First-principles data

When the reaction CH3NH2* → CH3* + NH2* on Ru(0001) is calculated with harmonic transition-state theory on r2SCAN+rVV10//rev-vdW-DF2 (remark: the same calculation in rev-vdW-DF2 missed its lab check on barriers), the log10 of the forward rate coefficient in s⁻¹ at 200 °C is -7.4, the log10 of the forward rate coefficient in s⁻¹ at 300 °C is -3.7, the log10 of the forward rate coefficient in s⁻¹ at 400 °C is -1.1, the log10 of the backward rate constant in site⁻¹ s⁻¹ at 300 °C and unit coverages is -9.5 and the log10 γ at 300 °C, γ = reaction probability per gas-surface collision is -7.6.